Simulation summary

An O atom (neighbours Ga at 1.94 Å (which has 5 O), In at 2.08 Å (4 O), In at 2.19 Å (6 O); 3.5 Å from the defect) at an O vacancy (charge 0; the missing O was bonded to 2 In and 2 Ga; nearest metals Ga at 1.7 Å, In at 1.8 Å, In at 2.4 Å, Ga at 2.5 Å and In at 3.3 Å) in low-density amorphous InGaZnO4 (5.53 g/cm³) was studied in r2SCAN with a full core hole (remark: such values missed their lab check; a learned potential made the glass), where its shift of the onset of the O K-edge absorption (relative to the same atom without the defect) equals -0.23 eV and its shift of the centroid of the O K-edge absorption (relative to the same atom without the defect) equals 0.22 eV.

Within r²SCAN, Be on Al's site next to Si on Al's site in zinc-blende AlAs (F-43m) (charge 0, Cs symmetry, local vibrational mode: the 3rd highest of 3) (remark: may lie within the host's longitudinal optical band) is found to have an isotope shift of the harmonic wavenumber (³⁰Si in place of ²⁸Si at the defect's Si) of -0.7 cm-1.

O2 adsorbed on Ir(211) precovered with 1.6 (Cp) per nm² (1.82 nm² cell) was studied in rev-vdW-DF2, where its net Bader charge on the adsorbate equals -0.80 e, its work function change on adsorption equals 0.17 eV and its highest harmonic wavenumber of the adsorbate equals 567 cm-1.

Within HSE, a Ge–H defect pair (Ge_Si–H_i) in beta-silicon nitride (total magnetic moment 0 μB for q = +1 and 1 μB for q = 0) (remark: it has rearranged away from the named sites; one charge is never the lowest (negative U); from an extrapolated curve; such values missed their lab check) is found to have a relaxation energy (charge 0, from the geometry of charge +1) of 3.26 eV.

Within r2SCAN+rVV10//rev-vdW-DF2, the reaction WO2Cl2* + Si(CH3)3* → WO2Cl* + SiCl(CH3)3* on W(110) (remark: this method puts whole depositions too far uphill; a pose with a barely broken bond is lower) is found to have a reaction energy (each species adsorbed separately) of 1.04 eV.

Within PBEsol ΔSCF on r2SCAN+rVV10 geometries, a surface Hf atom (bonded to 3 O and 4 F, and to O of the adsorbate; 2.2 Å below the adsorbate-free surface's top heavy atom) beside intact adsorbed O3 on fluorinated (-111) surface of monoclinic HfO2 with 18.3 F atoms per nm² (adsorbed at a surface density of 0.76 × 10¹⁴ per cm²) (remark: its lab check passed, but had no case like this; the surface is metastable, as it has a lower form; less sure for a transition metal in a compound) is found to have a core-level Hf 4f7/2 binding-energy shift (relative to the substrate's own line) of 1.01 eV.

The band of the symmetric Si-C stretch of CH3 bonded to Mo and Si (one mode per cell) at the reacting site before the step F* + SiMe3* → SiMe3F (earlier: SiMe3F dissociates at its bond to F) on uncovered (110) face of molybdenum (1.1 nm² surface cell) was studied in rev-vdW-DF2 (remark: such values missed their lab check in r2SCAN+rVV10), where its harmonic wavenumber equals 573 cm-1.

Within PBEsol + Kubo-Greenwood, a random distribution of Pd on the Rh sublattice of rhodium (Rh) (Fm-3m, no. 225) (c = 5.8/100 per lattice site, no phonons, direction-averaged) is found to have a residual resistivity of 3.9 μΩ cm and a residual resistivity per defect concentration of 0.68 μΩ cm per % of sites.

Within r2SCAN on HSE06 geometries, a Ge–N defect pair (Ge_Y–N_O) in cubic yttrium oxide (Ia-3, no. 206) (+3 charge state, spin-1/2, at the Y site with 6 O neighbors at an average distance of 2.28 Å, near-C1 symmetry) is found to have a net spin on all the Ge atoms of -0.01 electrons, a net spin on all the N atoms of 0.71 electrons, a net spin on all the O atoms of 0.28 electrons and a net spin on all the Y atoms of 0.01 electrons.

The reaction Sc* + TMEDA(g) → Sc(TMEDA)* (TMEDA = tetramethylethylenediamine) at a top Sc atom (originally bonded to 6 F) on ScF3(100) (6-fold coordinated site) (1.62 nm² supercell) was studied in RPBE//r2SCAN+rVV10 (remark: not checked against measurements), where its reaction energy of the ligand's uptake equals -0.56 eV.

Within PBE0-D3(BJ)//ωB97X-D3(BJ), the gas-phase dissociative ionization e⁻ + Ge(NMe2) → Ge + NMe2⁺ (rearranged) + 2 e⁻ (remark: not checked against measurements; an atom's spin-orbit lowering may be too small) is found to have a thermochemical threshold energy at 0 K of 9.02 eV.

Within r2SCAN+rVV10, a Cl atom (bonded to 3 Cu of the surface) of the adsorbed product of the step WCl5 → WCl4* + Cl* on bare Cu(111) (coverage 1.14 per nm²) (remark: may be in another magnetic state; the product may have lower forms) is found to have a shortest bond length Cl-Cu (to the surface) of 2.33 Å, a longest bond length Cl-Cu (to the surface) of 2.39 Å and a height above the adsorbate-free surface's top heavy atom of 1.9 Å.

Within r²SCAN, an O atom (bonded to 3 Ga; 3.56 Å from the defect) at an O vacancy holding one H (charge -1; as H on metal; the missing O was bonded to 1 In and 2 Ga; nearest metals Ga at 1.8 Å, In at 2.1 Å, Ga at 2.4 Å, In at 3.0 Å and Ga at 3.6 Å) in In-Ga-O in the amorphous phase (In:Ga at. ratio 1:2) (remark: not checked against measurements; a learned potential made the glass; it may ionize in a larger cell; metals trap two of the electrons, and in HSE06 such forms are almost never as stable as charge +1; without the cell's charged background, about 0.2 eV higher per unit of positive charge; with the core hole its sign may differ) is found to have an initial-state O 1s binding-energy shift (relative to its element's mean in the defect-free film) of -0.28 eV and an initial-state O 1s binding-energy shift (relative to the same atom without the defect) of -0.02 eV.

Within RPBE on r2SCAN geometries, a Mo dopant on an Ir site (Mo_Ir) in IrAl (Pm-3m, no. 221) (remark: not checked against measurements; may not be converged with the cell's size) is found to have a solution energy (against bulk Mo and bulk Ir) of 1.09 eV.

Within r2SCAN+rVV10, the reaction Si-Si + HCl → Si-Cl + H-Si of one molecule with one Si-Si bond in hydrogenated amorphous silicon, with 10% H (modelled as H12Si108) (at one 2.37 Å bond picked as typical, with the attacked Si bonded to 4 Si, and the leaving Si to 4 Si at angles of 90°, 96° and 116° to the bond, in the product) (remark: a learned potential made the glass; the molecule splits at another bond first) is found to have a Bader charge of the attacked Si of 0.31 e, a Bader charge of the leaving Si of 0.71 e, a Bader charge of the molecule's Cl of -0.81 e and a Bader charge of the transferred H of -0.66 e.

the CH3CH(CH3)C(CH3)CH3 adsorbate on the Al/Ru-terminated RuAl(110) facet was studied in rev-vdW-DF2 (remark: some starts fell apart, so it may be short-lived), where its net Bader charge on the adsorbate equals -0.20 e, its work function change on adsorption (one adsorbate per 1.01 nm²) equals -0.97 eV and its highest harmonic wavenumber of the adsorbate equals 3029 cm-1.

Cr on Sn's site in rutile SnO2 (P42/mnm) (charge +2, spin 1, about C2v symmetry, nucleus: Sn with 6 O at 2.02 to 2.21 Å, 4.08 Å from the atom with the most spin, mean of 2 alike) was studied in DD-PBE0 on HSE06 geometries, where its net spin on the atom (in its Voronoi cell) equals -0.006 electrons.

Within r²SCAN, interstitial He (He_i) diffusion in TiAlN2 (I41/amd, no. 141) (highest TS for 3D diffusion, He coordination: 1 Al + 1 N, off-lattice host Al) is found to have a vibrational energy ħω of He in the fixed host (lower of two modes across the path) of 57 meV and a vibrational energy ħω of He in the fixed host (higher of two modes across the path) of 218 meV.

One impact of a neutral 25 eV F atom on F-terminated Si(100)-(2×1) (one F per dimer atom) (incident along the surface normal, aim point 0.1 Å from the topmost Si, trajectory 0.59 Å from F (1.5 Å above the top) and 0.10 Å from a top Si, T = 0 K) was studied in PBEsol on r2SCAN geometries (remark: not checked against measurements; one trajectory, not a mean), where its lasting energy change (of the relaxed slab holding the F and whatever left it, at rest, over the untouched slab and the free projectile) equals -4.03 eV.

Interstitial Co in rhombohedral Bi2Te3 (R-3m) (in the growth that favours it most, with chemical potentials relative to the elements of 0 eV for Co) was studied in r2SCAN+rVV10 with HSE06 band edges (remark: a lower state may be missing; not checked against measurements), where its formation energy with Fermi level at valence band top (charge +3) equals 1.00 eV, its formation energy with Fermi level at valence band top (charge +2) equals 0.25 eV, its formation energy with Fermi level at valence band top (charge +1) equals 0.55 eV, its formation energy with Fermi level at valence band top (charge -1) equals 2.55 eV and its formation energy with Fermi level in mid gap equals 0.97 eV.

Interstitial He (He_i) diffusion in titanium disilicide (TiSi2) (Cmcm, no. 63) was studied in RPBE on rescaled r2SCAN geometries (remark: not checked against measurements; the barrier within one plane is at rougher settings; reaching this path from the most stable site may cost more), where its migration barrier for diffusion within the (010) plane (without zero-point energy) equals 1.07 eV and its migration barrier for diffusion within the (010) plane (with zero-point energy from r2SCAN) equals 1.03 eV.

Within rev-vdW-DF2, the band of the bend of OH bonded to Si (mixed with the Si-O stretch of OH bonded to Si; 2 modes per cell) at the reacting site before the step O-SiMe3* + ZnEt2 → O-ZnEt* + SiMe3Et (earlier: SiMe3(NMe2) binds at O-H and loses NMe2 as HNMe2) on α-cristobalite SiO2(101) with 4.9 single silanols per nm² (1.6 nm² cell) (remark: not checked against measurements) is found to have an infrared intensity (per cell, field normal to the surface) of 210 km/mol.

a Ge-centred dangling bond with Si₂Ge back-bonds near the SiO2/Si0.5Ge0.5(001) interface with Si0.5Ge0.5 at its own relaxed lattice constant (0.9 Å into the Si0.5Ge0.5 from interface 1, total charge 0, reaction: Ge• + HCl → Ge-Cl + H) was studied in HISS (remark: one path at one site in one model; an end point may not be fully relaxed; not checked against measurements), where its reaction energy from separated reactants to separated products equals 1.08 eV.

Within PBE0-D3(BJ) on r2SCAN+rVV10 geometries, one He atom in amorphous MgSiO3 (remark: not checked against measurements; a learned potential made the glass) is found to have a barrier to permeation (highest point of the easiest path through the glass, relative to the free gas, median over 5 cells) of 1.00 eV and a barrier to diffusion (highest point of the easiest path through the glass, relative to the lowest site, median over 5 cells) of 0.96 eV.